DFT results

| compound | space group | system | method | remark | lattice relaxation energy in charge state 0, starting from the relaxed structure of charge state -1 [eV] | Huang–Rhys factor on the q = 0 potential energy surface, starting from the q = -1 structure | effective mode energy in charge state 0, one-dimensional 0/-1 configuration coordinate [meV] | lattice relaxation energy in charge state -1, starting from the relaxed structure of charge state 0 [eV] | Huang–Rhys factor on the q = -1 potential energy surface, starting from the q = 0 structure | effective mode energy in charge state -1, one-dimensional 0/-1 configuration coordinate [meV] |
|---|---|---|---|---|---|---|---|---|---|---|
| monoclinic HfO2 | P21/c | Sr on Hf's site next to interstitial H, net spin 1 μB at charge 0 and 0 μB at charge -1 | HISS | one charge is never the lowest (negative U); such values missed their lab check | 1.43 | 42 | 30 | 1.75 | 52 | 30 |